Calculated properties

compound & case & theory & remark & result \\
\hline
aqueous equilibrium [SbCl(OH)2] + Cl⁻ + H⁺ ⇌ [SbCl2(OH)(H2O)] & - & ωB97M-V/SMD//B3LYP-D4 with 12 explicit outer waters plus a DLPNO-CCSD(T) correction found without them & not checked against measurements, and ωB97M-V/SMD's mean absolute error on binding constants is 1.8 log units & common logarithm of the reaction equilibrium constant at 25 °C 1.8 \\
[VO$_{2}$(OH)$_{2}$]⁻ + C$_{2}$H$_{2}$O$_{4}$ = [VO$_{2}$(C$_{2}$O$_{4}$)(H$_{2}$O)]⁻ + H$_{2}$O (aqueous) & ligand, in any protonation state: oxalate & ωB97M-V/SMD//B3LYP-D4 with 12 explicit outer waters plus a DLPNO-CCSD(T) correction found without them & not checked against measurements, and ωB97M-V/SMD's mean absolute error on binding constants is 1.8 log units; a large T1 diagnostic & common logarithm of the reaction equilibrium constant at 25 °C 10.5 \\
aqueous equilibrium [NbO(O2)(OH)2(H2O)2]⁻ + H2O2 ⇌ [NbO(O2)2(H2O)2]⁻ + 2 H2O & ligand, in any protonation state: peroxide & ωB97M-V/C-PCM//B3LYP-D4 with no outer waters & not checked against measurements, and ωB97M-V/SMD's mean absolute error on binding constants is 8.1 log units & common logarithm of the reaction equilibrium constant at 25 °C 3.6 \\
[WO$_{2}$(OH)$_{2}$(H$_{2}$O)$_{2}$](aq) + C$_{2}$H$_{4}$O$_{2}$(aq) = [WO$_{2}$(C$_{2}$H$_{4}$O$_{2}$)(OH)$_{2}$(H$_{2}$O)](aq) + H$_{2}$O & ligand, in any protonation state: acetate & r²SCAN-D4/SMD//B3LYP-D4 with no outer waters & not checked against measurements, and ωB97M-V/SMD's mean absolute error on binding constants is 8.1 log units & common logarithm of the reaction equilibrium constant at 25 °C 0.8 \\
the aqueous equilibrium [Zr(OH)4(H2O)2] + H3PO4 ⇌ [Zr(HPO4)(OH)2(H2O)3] + H2O & ligand, in any protonation state: phosphate & DLPNO-CCSD(T)/CBS//B3LYP-D4 plus ωB97M-V/SMD solvation with no outer waters & not checked against measurements, and ωB97M-V/SMD's mean absolute error on binding constants is 8.1 log units & common logarithm of the reaction equilibrium constant at 25 °C 11.8 \\
[Ti(OH)$_{4}$(H$_{2}$O)$_{2}$](aq) + HF(aq) = [TiF(OH)$_{3}$(H$_{2}$O)$_{2}$](aq) + H$_{2}$O & - & DLPNO-CCSD(T)/CBS//B3LYP-D4 plus ωB97M-V/SMD solvation with no outer waters & not checked against measurements, and ωB97M-V/SMD's mean absolute error on binding constants is 8.1 log units & common logarithm of the reaction equilibrium constant at 25 °C 11.3 \\
the aqueous equilibrium [SnF3(OH)(H2O)2] + HF ⇌ [SnF4(H2O)2] + H2O & - & ωB97M-V/SMD//B3LYP-D4 with 12 explicit outer waters & not checked against measurements, and ωB97M-V/SMD's mean absolute error on binding constants is 1.8 log units & common logarithm of the reaction equilibrium constant at 25 °C 2.8; standard Gibbs free energy change for the reaction at 25 °C -16.3 kJ/mol \\
[Ge(OH)$_{6}$]2- + C$_{3}$H$_{4}$O$_{4}$ = [Ge(C$_{3}$H$_{2}$O$_{4}$)(OH)$_{4}$]2- + 2 H$_{2}$O (aqueous) & ligand, in any protonation state: malonate & ωB97M-V/SMD//B3LYP-D4 with no outer waters & not checked against measurements, and ωB97M-V/SMD's mean absolute error on binding constants is 8.1 log units & common logarithm of the reaction equilibrium constant at 25 °C 20.2; standard Gibbs free energy change for the reaction at 25 °C -115.1 kJ/mol \\
[Hf(OH)$_{6}$]2- + C$_{3}$H$_{4}$O$_{4}$ = [Hf(C$_{3}$H$_{2}$O$_{4}$)(OH)$_{4}$]2- + 2 H$_{2}$O (aqueous) & ligand, in any protonation state: malonate & ωB97M-V/SMD//B3LYP-D4 with 12 explicit outer waters & not checked against measurements, and ωB97M-V/SMD's mean absolute error on binding constants is 1.8 log units; a structure keeps a stray imaginary mode & common logarithm of the reaction equilibrium constant at 25 °C 15.4; standard Gibbs free energy change for the reaction at 25 °C -88.0 kJ/mol \\
[VO(O$_{2}$)(OH)(H$_{2}$O)$_{2}$](aq) + H$_{2}$O$_{2}$(aq) = [VO(HO$_{2}$)(O$_{2}$)(H$_{2}$O)$_{2}$](aq) + H$_{2}$O & ligand, in any protonation state: peroxide & PBE0-D3(BJ)/SMD//B3LYP-D4 with 12 explicit outer waters & not checked against measurements, and ωB97M-V/SMD's mean absolute error on binding constants is 1.8 log units; a species may have a lower form & common logarithm of the reaction equilibrium constant at 25 °C 5.6 \\
ligand exchange between [SiF$_{4}$(OH)$_{2}$]²⁻ and HF in water (yielding [SiF$_{5}$(OH)]²⁻ + H$_{2}$O) & - & PBE0-D3(BJ)/SMD//B3LYP-D4 with 12 explicit outer waters & not checked against measurements, and ωB97M-V/SMD's mean absolute error on binding constants is 1.8 log units & common logarithm of the reaction equilibrium constant at 25 °C 7.3 \\
the aqueous equilibrium [MoO4]²⁻ + H3PO4 ⇌ [MoO2(PO4)(OH)(H2O)]²⁻ & ligand, in any protonation state: phosphate & PBE0-D3(BJ)/SMD//B3LYP-D4 with no outer waters & not checked against measurements, and ωB97M-V/SMD's mean absolute error on binding constants is 8.1 log units & common logarithm of the reaction equilibrium constant at 25 °C 5.5 \\
ligand exchange between [TiOF(OH)$_{3}$]²⁻ and HF in water (yielding [TiOF$_{2}$(OH)$_{2}$]²⁻ + H$_{2}$O) & - & r²SCAN-D4/SMD//B3LYP-D4 with no outer waters & not checked against measurements, and ωB97M-V/SMD's mean absolute error on binding constants is 8.1 log units & common logarithm of the reaction equilibrium constant at 25 °C 12.4 \\
[Si(OH)$_{4}$](aq) + H$_{4}$SiO$_{4}$(aq) = [Si(H$_{3}$SiO$_{4}$)(OH)$_{3}$](aq) + H$_{2}$O & ligand, in any protonation state: silicate & DLPNO-CCSD(T)/CBS//B3LYP-D4 plus ωB97M-V/SMD solvation with no outer waters & not checked against measurements, and ωB97M-V/SMD's mean absolute error on binding constants is 8.1 log units & common logarithm of the reaction equilibrium constant at 25 °C 1.0 \\
complexation equilibrium [PtCl(OH)3(H2O)2] + H⁺ + Cl⁻ ⇌ [PtCl2(OH)2(H2O)2] + H2O in aqueous medium & - & ωB97M-V/SMD//B3LYP-D4 with no outer waters and a literature proton hydration energy & not checked against measurements, and ωB97M-V/SMD's mean absolute error on binding constants is 8.1 log units & common logarithm of the reaction equilibrium constant at 25 °C 11.0; standard Gibbs free energy change for the reaction at 25 °C -62.9 kJ/mol \\
Zr(OH)$_{4}$(H$_{2}$O)$_{2}$ + C$_{5}$H$_{8}$O$_{2}$ = Zr(C$_{5}$H$_{7}$O$_{2}$)(OH)$_{3}$(H$_{2}$O) + 2 H$_{2}$O (aqueous) & ligand, in any protonation state: acetylacetonate & PBE0-D3(BJ)/SMD//B3LYP-D4 with 12 explicit outer waters & not checked against measurements, and ωB97M-V/SMD's mean absolute error on binding constants is 1.8 log units & common logarithm of the reaction equilibrium constant at 25 °C 9.2 \\
the aqueous equilibrium [Ti(OH)4(H2O)2] + H3PO4 ⇌ [TiO(HPO4)(H2O)4] + H2O & ligand, in any protonation state: phosphate & ωB97M-V/SMD//B3LYP-D4 with no outer waters & not checked against measurements, and ωB97M-V/SMD's mean absolute error on binding constants is 8.1 log units & common logarithm of the reaction equilibrium constant at 25 °C 6.8; standard Gibbs free energy change for the reaction at 25 °C -38.8 kJ/mol \\
aqueous equilibrium [MoO3(OH)]⁻ + C2H5NO2 ⇌ [MoO3(C2H4NO2)(H2O)]⁻ & ligand, in any protonation state: glycinate & PBE0-D3(BJ)/SMD//B3LYP-D4 with no outer waters & not checked against measurements, and ωB97M-V/SMD's mean absolute error on binding constants is 8.1 log units & common logarithm of the reaction equilibrium constant at 25 °C -2.6 \\
aqueous equilibrium [WO2(O2)(OH)]⁻ + H2O2 ⇌ [WO(O2)2(OH)(H2O)]⁻ & ligand, in any protonation state: peroxide & ωB97M-V/SMD//B3LYP-D4 with 12 explicit outer waters & not checked against measurements, and ωB97M-V/SMD's mean absolute error on binding constants is 1.8 log units & common logarithm of the reaction equilibrium constant at 25 °C 9.3; standard Gibbs free energy change for the reaction at 25 °C -53.4 kJ/mol \\
[SiO(OH)$_{3}$]⁻ + C$_{7}$H$_{6}$O$_{3}$ = [Si(C$_{7}$H$_{4}$O$_{3}$)(OH)$_{3}$]⁻ + H$_{2}$O (aqueous) & ligand, in any protonation state: salicylate & r²SCAN-D4/SMD//B3LYP-D4 with no outer waters & not checked against measurements, and ωB97M-V/SMD's mean absolute error on binding constants is 8.1 log units & common logarithm of the reaction equilibrium constant at 25 °C 4.4 \\
the aqueous equilibrium [WO2F2(OH)(H2O)]⁻ + HF ⇌ [WO2F3(H2O)]⁻ + H2O & - & PBE0-D3(BJ)/SMD//B3LYP-D4 with 12 explicit outer waters & not checked against measurements, and ωB97M-V/SMD's mean absolute error on binding constants is 1.8 log units & common logarithm of the reaction equilibrium constant at 25 °C 1.4 \\
WO$_{2}$(OH)$_{2}$(H$_{2}$O)$_{2}$ + C$_{6}$H$_{5}$NO$_{2}$ = WO$_{2}$(C$_{6}$H$_{4}$NO$_{2}$)(OH)(H$_{2}$O) + 2 H$_{2}$O (aqueous) & ligand, in any protonation state: picolinate & r²SCAN-D4/SMD//B3LYP-D4 with no outer waters & not checked against measurements, and ωB97M-V/SMD's mean absolute error on binding constants is 8.1 log units & common logarithm of the reaction equilibrium constant at 25 °C 5.0 \\
[NbOF(OH)$_{2}$(H$_{2}$O)$_{2}$](aq) + HF(aq) = [NbOF$_{2}$(OH)(H$_{2}$O)$_{2}$](aq) + H$_{2}$O & - & r²SCAN-D4/SMD//B3LYP-D4 with no outer waters & not checked against measurements, and ωB97M-V/SMD's mean absolute error on binding constants is 8.1 log units & common logarithm of the reaction equilibrium constant at 25 °C 8.6 \\
[Sb(OH)$_{3}$](aq) + C$_{2}$H$_{2}$O$_{4}$(aq) = [Sb(C$_{2}$O$_{4}$)(OH)(H$_{2}$O)](aq) + H$_{2}$O & ligand, in any protonation state: oxalate & ωB97M-V/C-PCM//B3LYP-D4 with no outer waters & not checked against measurements, and ωB97M-V/SMD's mean absolute error on binding constants is 8.1 log units & common logarithm of the reaction equilibrium constant at 25 °C 3.7 \\